First-principles data

Q: What does r2SCAN+rVV10 give for a freestanding (001)-oriented nonpolar Pbcn ZrO2 thin film with a thickness of 2 cation layers (indices defined for lattice constants 5.0, 5.6, 5.2 Å, nothing adsorbed) (remark: not checked against measurements; the Pbcn crystal isn't quite a minimum; the film left that phase as it relaxed, and what it became depends on the search)?
A: The mean bond length of O bound to 2 cations (at the surface) is 2.04 Å, the mean Bader charge of O bound to 2 cations (at the surface) is -1.30 e, the mean bond length of O bound to 3 cations (at the surface) is 2.07 Å and the mean Bader charge of O bound to 3 cations (at the surface) is -1.31 e.

Task: estimate the r2SCAN+rVV10 result for a free-standing (001) slab of monoclinic (P21/c) HfO2 with 6 cation layers (pristine surfaces, 2D lattice optimized, areas of the initial as-cut cell) (remark: not checked against measurements).
Answer: mean bond length of O bound to 2 cations (at the surface) 1.99 Å, mean Bader charge of O bound to 2 cations (at the surface) -1.25 e, mean bond length of O bound to 3 cations (at the surface) 2.06 Å, mean Bader charge of O bound to 3 cations (at the surface) -1.30 e, mean bond length of O bound to 4 cations (at the surface) 2.21 Å and mean Bader charge of O bound to 4 cations (at the surface) -1.37 e

Task: estimate the r2SCAN+rVV10 result for a free-standing (111) film of 6 cation layers cut from polar orthorhombic (Pca21) Hf0.5Zr0.5O2 (polar axis c, Hf and Zr in alternate planes, bare) (remark: not checked against measurements).
Answer: mean bond length of O bound to 2 cations (at the polarization's negative face) 1.99 Å, mean Bader charge of O bound to 2 cations (at the polarization's negative face) -1.25 e, mean bond length of O bound to 3 cations (at the polarization's negative face) 2.14 Å, mean Bader charge of O bound to 3 cations (at the polarization's negative face) -1.34 e, mean bond length of O bound to 4 cations (at the polarization's negative face) 2.20 Å and mean Bader charge of O bound to 4 cations (at the polarization's negative face) -1.33 e